Compound, System, Method, Remark, Result
"AlCl₃ at the mono-Cl-terminated Ge(111) surface, one Cl per topmost Ge", "coverage 0.80 per nm², intact", rev-vdW-DF2//r2SCAN+rVV10, "not checked against measurements; counts from the monomer, though the vapour can be largely dimers", adsorption energy E_ads (negative = exothermic) -0.32 eV
CO/r-TiO₂(110) (clean), "coverage 0.87 per nm², intact", r2SCAN+rVV10 in VASP, depends on the slab's thickness, adsorption energy E_ads (negative = exothermic) -0.57 eV
Cl-precovered Mo(110) (5.3 Cl per nm²) with adsorbed HCOOH, 1.12 nm² cell, RPBE//rev-vdW-DF2, "the same calculation in rev-vdW-DF2 missed its lab check on clean surfaces; the layer rearranges into a higher form than its reference, and a lower one may exist", E_ads (negative if bound) 0.10 eV; change in adsorption energy relative to the clean surface (positive = weaker binding) 0.77 eV
SiH₄ on α-quartz SiO₂(0001) with 9.7 F per nm², "coverage 0.70 per nm², intact", r2SCAN+rVV10, not checked against measurements, adsorption energy E_ads (negative = exothermic) -0.17 eV
CHF₃ on clean amorphous InGaZnO₄, "coverage 0.86 per nm², intact", HSE06-D3//r2SCAN+rVV10, "not checked against measurements; one small patch, and a learned potential made the glass", adsorption energy E_ads (negative = exothermic) -0.62 eV
AlH₂(CH₂CHCH₂) on Al/Ni-terminated NiAl(110), -, RPBE//rev-vdW-DF2, the same calculation in rev-vdW-DF2 missed its lab check, "E_ads (negative if bound) -1.29 eV; E_f [reference phases: Al(s), CH₄(g), H₂(g)] 3.06 eV"
HfCl₄ on fluorinated wurtzite ZnO(101̄0) with 11.9 F/nm², "coverage 0.75 per nm², intact", RPA+rSE@PBEsol//r2SCAN+rVV10, "not checked against measurements; the surface is metastable, as it has a lower form; at best metastable, as a reacted form is lower in r2SCAN+rVV10; a bond of the surface opens", adsorption energy E_ads (negative = exothermic) -2.50 eV
"SiH3(NMe2) adsorbed on bare CoSi2(111), ending in a Si-Co-Si trilayer", "coverage 0.91 per nm², intact", vdW-DF2, "not checked against measurements; at best metastable, as a reacted form is lower in r2SCAN+rVV10", adsorption energy E_ads (negative = exothermic) -0.54 eV
CH₃CH(CH₃)NC(CH₃)NC(CH₃)CH₃ on the (111) surface of copper, -, r2SCAN+rVV10//rev-vdW-DF2, the same calculation in rev-vdW-DF2 missed its lab check, "E_ads (negative if bound) -1.54 eV; formation energy taking CH₄(g), NH₃(g) and H₂(g) as reference states 7.41 eV"
acetone adsorbed on bare Ir(111), "coverage 0.98 per nm², intact", rev-vdW-DF2, the same calculation in r2SCAN+rVV10 missed its lab check, adsorption energy E_ads (negative = exothermic) -0.73 eV
CH₃Cl on the (111) surface of nickel, -, r2SCAN+rVV10//rev-vdW-DF2, the same calculation in rev-vdW-DF2 missed its lab check, "E_ads (negative if bound) -0.59 eV; formation energy taking CH₄(g), HCl(g) and H₂(g) as reference states 0.35 eV"
SiCl₂(CH₃)₂ on the (0001) surface of ruthenium, -, r2SCAN+rVV10//rev-vdW-DF2, the same calculation in rev-vdW-DF2 missed its lab check, "E_ads (negative if bound) -0.93 eV; E_form using CH₄, SiH₄, HCl and H₂ gases as references -2.42 eV"